Simulation summary

| compound | space group | system | method | remark | result |
|---|---|---|---|---|---|
| gaseous GaMe2(OiPr) | - | name: isopropoxodimethylgallium | ωB97X-D3(BJ) | - | Hirshfeld charge on the Ga atom 0.55 e; Hirshfeld charge on each methyl ligand -0.15 e; Hirshfeld charge on the isopropoxo ligand -0.27 e |
| clean TiN(100) | - | reaction HfCl4 → HfCl3* + Cl* at a full inhibitor layer of acetylacetone (enol) (bound by Hacac → C5H7O2* + ½ H2; 3.4 per nm²), 1.78 nm² supercell, gas pressure 10 Pa | transition-state theory on r2SCAN+rVV10 | not checked against measurements; from a constrained structure, not a true saddle; with estimated vibrations | Arrhenius activation energy of the reaction from the adsorbed state (250 °C) 0.60 eV; log10 of the prefactor of the reaction from the adsorbed state in s⁻¹ (250 °C) 11.6; log10 of the rate constant of the reaction from the adsorbed state in s⁻¹ (250 °C) 5.8; log10 of the reverse rate constant in s⁻¹ (250 °C) 9.7; log10 of the forward rate per site in s⁻¹, ignoring the reverse reaction (250 °C) -3.9 |
| amorphous InGaZnO4 with OH (rearranged, 5.2 HF adsorbed per nm²) | - | reaction HF(g) → HF(surface, split or whole), simulation cell with a 1.16 nm² cross-section parallel to the surface | RPBE//r2SCAN+rVV10 | not checked against measurements; a rebuilt layer, which a real surface needn't reach; one patch of a glass that a learned potential made | mean reaction energy (from zero up to this coverage) -0.74 eV; mean reaction energy (from 3.4 per nm² up to this coverage) -0.73 eV |
| few-layer MoS2 (5 layers, stacked AbA CaC AbA CaC AbA) | - | atomic planes listed from the bottom, A/B/C for anions and a/b/c for cations | rev-vdW-DF2 with spin-orbit coupling | not checked against measurements | conduction band minimum relative to the vacuum above (at 0.56 of the way from Γ to K) -4.632 eV; share of the conduction band minimum on layer 1 from the bottom 8 %; share of the conduction band minimum on layer 2 from the bottom 28 %; share of the conduction band minimum on layer 3 from the bottom 28 %; share of the conduction band minimum on layer 4 from the bottom 28 %; share of the conduction band minimum on layer 5 from the bottom 8 % |
| missing O atom near the interface of amorphous SiO2 with amorphous InGaZnO4, atomistic model 2 | - | a-SiO2 side, 2.9 Å from interface 1, site with 2 Si nearest neighbors, Fermi level at the valence band maximum of a-InGaZnO4, O2 molecule reference | r²SCAN | one site in one model; the defect moves or rebonds away from this site; not converged with the cell's size; not checked against measurements | formation energy (charge +1) 2.15 eV |
| clean RuAl(110) | - | O atom (in C6H15O3Si; bonded to C and Si, and to Ru of the surface) of reacted Si(OEt)4 (split into C6H15O3Si (on Al and Ru) and C2H5O (on Al and Ru)), coverage 1.00 × 10¹⁴ cm⁻² | r2SCAN on r2SCAN+rVV10 geometries | other products may be lower | Bader charge of O (ground state) -1.35 e; Bader charge of O (with the core hole, counting its charge) -0.82 e; adsorbate's gain of Bader electrons with the core hole (which overstates the charge transfer) 0.61 |
| monoclinic HfO2 | P21/c | rhodium atom occupying a hafnium lattice site, N↑ − N↓ equivalent to 1 μB at q = -4 and 0 μB at q = -5 | DD-r2SCAN + one-dimensional multiphonon theory with HSE06 coupling | one charge is never the lowest (negative U); the repulsion is overstated; such values missed their lab check badly, and real capture can be far faster | direct multiphonon capture cross-section at 300 K (electron capture at charge -4) 7.6e-23 cm² |
| aqueous [Co(CHO2)(H2O)5]⁺ | - | octahedral, quartet, ligand bound by 1 carboxyl O; ligand, in any protonation state: formate | ωB97M-V/SMD//B3LYP-D4 with no outer waters | - | Wiberg bond order from Co to the ligand's carboxyl O 0.20; lowest Wiberg bond order from Co to water 0.15; highest Wiberg bond order from Co to water 0.17 |
| Ga2O3 (amorphous) | - | O atom (bonded to 3 Ga; 4.00 Å from the defect) at an O vacancy holding one H (charge -1; as H on metal; the missing O was bonded to 3 Ga; nearest metals Ga at 1.6 Å, Ga at 1.9 Å, Ga at 2.4 Å, Ga at 3.2 Å and Ga at 3.5 Å) | HSE06 on r2SCAN geometries | such values missed their lab check; a learned potential made the glass; metals trap two of the electrons, and in HSE06 such forms are almost never as stable as charge +1 | quadrupole coupling C_Q of ¹⁷O 5.14 MHz |
| bare Al(111) slab | - | surface Al atom (bonded to 6 Al, and to 2 O of the adsorbate; 0.2 Å above the adsorbate-free surface's top heavy atom) beside reacted O3 (split into 3 × O (on Al)), coverage 0.91 × 10¹⁴ cm⁻² | PBEsol ΔSCF on r2SCAN+rVV10 geometries | its lab check passed, but had no case like this; other products may be lower | core-level Al 2p3/2 binding energy (from the Fermi level, calibrated to one measured line) 73.53 eV; core-level Al 2p3/2 binding-energy shift (relative to the substrate's own line) 0.89 eV |
| intermediate in the insertion reaction MoOCl3 + SiH2 → MoO(SiH2Cl)Cl2 in the gas phase | - | doublet, with both the old and the new bonds | ωB97M-V//ωB97X-D3(BJ) | not checked against measurements | enthalpy at 298 K relative to the separated reactants -219.2 kJ/mol |
| Al3Zr | I4/mmm | D0_23 structure, 0.2 at.% excess Zr | RPBE + dilute-defect thermodynamics | the same calculation in r2SCAN missed its lab check on diffusion in compounds | effective activation energy at 300 °C of diffusion by the Al vacancy, formation plus migration (along c) 2.11 eV |
| amorphous oxide with a metal composition of In:Ga:Zn = 1:2:1 | - | O atom (neighbours Ga at 1.85 Å (which has 5 O), Zn at 1.91 Å (4 O), In at 2.13 Å (7 O)), undefected host, quenched structure no. 2, broadening width 1 eV, energies corrected to reproduce the experimental peak in ZnO | LAK with a full core hole on r2SCAN geometries | such values missed their lab check; a learned potential made the glass | onset of the O K-edge absorption (where the cross-section reaches 0.25 Mb) 531.81 eV; centroid of the O K-edge absorption (over 528 to 548 eV) 539.04 eV; peak energy of the O K-edge absorption (1st of 3 peaks) 533.7 eV; peak energy of the O K-edge absorption (2nd of 3 peaks) 538.6 eV; peak energy of the O K-edge absorption (3rd of 3 peaks) 547.0 eV |
| Mo3Ir | Pm-3n | - | RPBE | not checked against measurements; the phonons aren't converged; the lattice has imaginary phonons at 295 K in one or more functionals | product ρλ of resistivity and mean free path (constant mean free path) 8.64 ×10⁻¹⁶ Ω m² |
| 4H-SiC | P63mc | N on C's site next to interstitial H, on the quasi-cubic site of C, net spin 0 μB at charge +2 and 1 μB at charge +1 | HISS | it has rearranged away from the named sites; one charge is never the lowest (negative U); the pair isn't bound at some charges; one vibration describes it poorly; from an extrapolated curve; such barriers missed their lab check, and real ones can be far lower | classical capture barrier from the configuration-coordinate curves (electron capture at charge +2) 0.04 eV; Marcus capture barrier (electron capture at charge +2) 0.11 eV; Marcus capture barrier (hole capture at charge +1) 0.00 eV |
| the reaction CH2CCH2* + O* → CH2CCH* + OH* on Ir(211) | - | - | r2SCAN+rVV10//rev-vdW-DF2 | the same calculation in rev-vdW-DF2 missed its lab check | activation barrier from the separately adsorbed reactants 1.86 eV |